Zn3Mg2S4Se [I-4m2] was studied in vdW-DF2, where its ΔEf equals -1.21 eV atom⁻¹.
Within DFT-LDA, SrCa2SiCl2 [Immm] is found to have a ΔEf of -1.55 eV atom⁻¹.
Within HSE06 hybrid DFT, Ti2WZrSi4 [Pm] (remark: doubtful: it includes the strain energy of another functional's geometry) is found to have a ΔEf of -0.63 eV atom⁻¹.
Within r2SCAN meta-GGA, TiGeO4 [P-42_1m] is found to have a ΔEf of -2.53 eV atom⁻¹.
Within r²SCAN-L, LiSrO2 [P4/mmm] is found to have a ΔEf of -2.04 eV atom⁻¹.
Within SevenNet-l3i5 (machine-learned potential), WCrV [I4mm] is found to have a ΔEf of -0.05 eV atom⁻¹.
PdMn3 [Pm-3m] was studied in RPA@PBEsol (remark: doubtful: it includes the strain energy of another functional's geometry), where its ΔEf equals 0.12 eV atom⁻¹.
Zr2Ta2C3Si [Imm2] was studied in HSE06 hybrid DFT (remark: doubtful: it includes the strain energy of another functional's geometry), where its ΔEf equals -0.48 eV atom⁻¹.
Hg3MgSe4 [Pm-3m] was studied in HSE06 hybrid DFT, where its ΔEf equals -0.40 eV atom⁻¹.
NbW [Fd-3m] was studied in r²SCAN+rVV10, where its ΔEf equals -0.07 eV atom⁻¹.
Within r²SCAN+rVV10, Ag3Ir2 [R-3m] is found to have a ΔEf of 0.29 eV atom⁻¹.
MgCa2BaSi2O8 [P-3] was studied in DFT-LDA, where its ΔEf equals -3.47 eV atom⁻¹.